GGA-PBEsol gives the (010) surface of Y6P5As (C2/m) (11.9 Å film) a mean density of states in a window of roughly ±0.2 eV centred on EF of 0.194 states/eV per atom. GGA-PBEsol gives a (0001)-oriented surface of CrCu3Pd3 (P6_3/m) (t_film = 6.6 Å) (remark: not the ground state) a mean density of states in a window of roughly ±0.2 eV centred on EF of 0.834 states/eV per atom, a spin polarization near EF of 54.28 % and a highest spin magnetic moment among all atomic sites of 3.293 μB. vdW-DF2 predicts that a (100)-oriented surface of Ge2IrLaSi (I4mm) (t_film = 8.8 Å) has a mean density of states in a window of roughly ±0.2 eV centred on EF of 0.529 states/eV per atom. vdW-DF3-opt1 gives the (100) surface of Ag5Al4 (I4/mmm) (8.7 Å film) a mean density of states in a window of roughly ±0.2 eV centred on EF of 0.344 states/eV per atom. DFT-LDA predicts that a (001)-oriented surface of Br2I4Rb2Tc (C2/m) (t_film = 18.9 Å) has a mean density of states in a window of roughly ±0.2 eV centred on EF of 1.353 states/eV per atom. GGA-PBEsol gives AgCuSb (I4/mmm) a mean density of states in a window of roughly ±0.2 eV centred on EF of 0.379 states/eV per atom. HSE gives a (110)-oriented surface of Fe4Hf5Mn (P4/mmm) (t_film = 4.4 Å) a mean density of states in a window of roughly ±0.2 eV centred on EF of 0.528 states/eV per atom, a spin polarization near EF of -22.70 % and a highest spin magnetic moment among all atomic sites of 3.653 μB. HSE gives Zr3TaSi2 (Fmm2) a mean density of states in a window of roughly ±0.2 eV centred on EF of 0.356 states/eV per atom. GGA-PBEsol gives a (110) thin film of CuPd2V (~8 Å thick, outermost Cu replaced by Li) a mean density of states in a window of roughly ±0.2 eV centred on EF of 0.983 states/eV per atom. SOGGA gives Zr5C2N3 (I4/mmm) a mean density of states in a window of roughly ±0.2 eV centred on EF of 0.276 states/eV per atom. r2SCAN+D3(BJ) gives a (11-20)-oriented surface of TaTiW (P3m1) (t_film = 6.8 Å) a mean density of states in a window of roughly ±0.2 eV centred on EF of 1.195 states/eV per atom. GGA-PBEsol gives a (010)-oriented surface of AlGa3Pt2Sc2 (Cm) (t_film = 4.2 Å) a mean density of states in a window of roughly ±0.2 eV centred on EF of 0.772 states/eV per atom.